Computed values

1. wurtzite GaN (P6_3mc, #186), interstitial Ru atom (Ru_i), energetically preferred configuration in each charge state: DD-r2SCAN (remark: the spin is unsure; a doubtful electronic state; not checked against measurements) Ω_rel at q = 0 20.9 Å3, formation energy sensitivity to equibiaxial tensile strain in the (001) plane for the defect with charge 0, ∂E_form/∂ε -335 meV/%, strain sensitivity of the defect formation energy under [100] uniaxial tensile stress, signed minimum over orientations (q = 0) -117 meV/%, highest slope of formation energy vs. tensile strain among defect orientations, uniaxial stress along [100], charge 0 -104 meV/%
2. B1 MgO, substitutional Na on the Mg site (Na_Mg), energetically preferred configuration in each charge state: DD-r2SCAN (remark: not checked against measurements) Ω_rel at q = 0 6.0 Å3
3. 2H-AlN, H–Ti complex (H_i–Ti_Al), energetically preferred configuration in each charge state: DD-r2SCAN (remark: the pair may not be bound; not checked against measurements) V_rel (q = +2, EF = VBM) 5.8 Å3, relaxation volume for q = +2, EF at the CBM 19.9 Å3, linear strain dependence of the formation energy under in-plane biaxial tension on (001), defect charge +2, Fermi level pinned at the valence band edge 68 meV/%, rate of change of the formation energy with uniaxial-stress tensile strain along [100], q = +2, Fermi energy at the valence band edge, lowest value over orientations -5 meV/%, formation energy change per unit tensile strain under [100] uniaxial stress, highest value over orientations, q = +2, EF at the valence band maximum 42 meV/%
4. corundum (Al2O3), substitutional Mn on the Al site (Mn_Al), energetically preferred configuration in each charge state: DD-r2SCAN (remark: not checked against measurements) Ω_rel at q = 0 4.0 Å3